First-principles data

At the ωB97M-V/SMD//B3LYP-D4 level, Si-O bond cleavage in the Si(OH)3-OC2H5 cluster model of deposited SiO2 by H3PO4 in aqueous solution (microsolvated by 3 extra waters, 1 mol/L etchant, associative route) (remark: this method missed its lab check; the change with temperature is unreliable) shows a Gibbs free energy of activation ΔG‡ at 80 °C for the greatest climb from the reactants or any previously reached minimum of 76.4 kJ/mol, a per-bond log10 TST rate (rate in s⁻¹) for 1 M etchant at T = 80 °C of 1.6, a Gibbs free energy of activation ΔG‡ at 160 °C for the greatest climb from the reactants or any previously reached minimum of 94.9 kJ/mol and a per-bond log10 TST rate (rate in s⁻¹) for 1 M etchant at T = 160 °C of 1.5.

According to ωB97M-V/SMD//B3LYP-D4, Ge–Si bond cleavage in GeH2(SiH3)-SiH3 (a cluster model of SiGe) by F⁻ in aqueous solution (with 4 extra water molecules treated explicitly, 1 mol L⁻¹ etchant, direct pathway involving no adduct) (remark: this method missed its lab check; the change with temperature is unreliable; ωB97M-V's barriers for Ge and SiGe are far above those from measured etch rates) has a Gibbs free energy of activation ΔG‡ at 80 °C for the greatest climb from the reactants or any previously reached minimum of 176.6 kJ/mol and a per-bond log10 TST rate (rate in s⁻¹) for 1 M etchant at T = 80 °C of -13.2.

According to ωB97M-V/SMD//B3LYP-D4, Si–O bond cleavage in Si(OH)2F-OSiH3 (a cluster model of SiO2) by F⁻ in aqueous solution (1 additional explicit water molecule(s), etchant 1 mol/L, associative pathway) (remark: this method missed its lab check; the change with temperature is unreliable; with so few waters the barrier may be far off) has a Gibbs free energy of activation ΔG‡ at 80 °C for the greatest climb from the reactants or any previously reached minimum of 65.1 kJ/mol and a per-bond log10 TST rate (rate in s⁻¹) for 1 M etchant at T = 80 °C of 3.2.

According to ωB97M-V/SMD//B3LYP-D4, the aqueous cleavage of the Si-N bond of Si(NHSiH3)F2-NHSiH3 (a cluster model of silicon nitride) by water (helped by NH3) (3 further explicit waters, etchant at 1 mol/L, associative path) (remark: this method missed its lab check; the change with temperature is unreliable; ωB97M-V's Si-N barriers are far below those from measured etch rates) has a Gibbs free energy of activation ΔG‡ at 80 °C for the greatest climb from the reactants or any previously reached minimum of 47.8 kJ/mol and a per-bond log10 TST rate (rate in s⁻¹) for 1 M etchant at T = 80 °C of 5.8.

At the ωB97M-V/SMD//B3LYP-D4 level, H3PO4-mediated Si–O bond scission in the SiO2 model cluster Si(OH)3-OSi(OH)3 in water (microsolvated by 4 extra waters, 1 mol/L etchant, associative route) (remark: this method missed its lab check; the change with temperature is unreliable) shows a Gibbs free energy of activation ΔG‡ at 80 °C for the greatest climb from the reactants or any previously reached minimum of 88.4 kJ/mol, a per-bond log10 TST rate (rate in s⁻¹) for 1 M etchant at T = 80 °C of -0.2, a Gibbs free energy of activation ΔG‡ at 160 °C for the greatest climb from the reactants or any previously reached minimum of 108.0 kJ/mol and a per-bond log10 TST rate (rate in s⁻¹) for 1 M etchant at T = 160 °C of -0.1.

At the ωB97M-V/SMD//B3LYP-D4 level, the hydrolytic cleavage of Si-O in SiH3-OH facilitated by H3PO4, in water (microsolvated by 3 extra waters, 1 mol/L etchant, associative route) (remark: this method missed its lab check; the change with temperature is unreliable) shows a Gibbs free energy of activation ΔG‡ at 80 °C for the greatest climb from the reactants or any previously reached minimum of 65.9 kJ/mol, a per-bond log10 TST rate (rate in s⁻¹) for 1 M etchant at T = 80 °C of 3.1, a Gibbs free energy of activation ΔG‡ at 160 °C for the greatest climb from the reactants or any previously reached minimum of 78.5 kJ/mol and a per-bond log10 TST rate (rate in s⁻¹) for 1 M etchant at T = 160 °C of 3.5.

At the ωB97M-V/SMD//B3LYP-D4 level, aqueous acid attack by H3O⁺ on cluster-modeled Y2O3 (Y(OH)2(H2O)-OY(OH)2(H2O)) with hydrolytic Y-O bond rupture (3 extra explicit H2O, [etchant] = 1 M, hydrolysis pathway) (remark: this method missed its lab check; the change with temperature is unreliable; the metal has fewer neighbors than in many solids, so may react far more easily than its film; the metal may hold too few waters; ωB97M-V's barriers on metals are below measured ones; forms with a further bridge, which can be much lower, were left out) shows a Gibbs free energy of activation ΔG‡ at 80 °C for the greatest climb from the reactants or any previously reached minimum of 46.3 kJ/mol, a per-bond log10 TST rate (rate in s⁻¹) for 1 M etchant at T = 80 °C of 6.0, a Gibbs free energy of activation ΔG‡ at 160 °C for the greatest climb from the reactants or any previously reached minimum of 49.2 kJ/mol and a per-bond log10 TST rate (rate in s⁻¹) for 1 M etchant at T = 160 °C of 7.0.

According to ωB97M-V/SMD//B3LYP-D4, the oxidation of the Ge–Si bond in Ge(SiH3)(OH)2-SiH3 (a cluster model of SiGe) by aqueous H2O2 in the presence of NH3 (3 extra explicit H2O, preassociated etchant at 1 mol/L, multistep oxidation) (remark: this method missed its lab check; the change with temperature is unreliable; ωB97M-V's barriers for Ge and SiGe are far above those from measured etch rates) has a Gibbs free energy of activation ΔG‡ at 80 °C for the greatest climb from the reactants or any previously reached minimum of 59.5 kJ/mol and a log10 of the Eyring rate constant per bond (s⁻¹) at 80 °C and 1 M preassociated etchant of 4.1.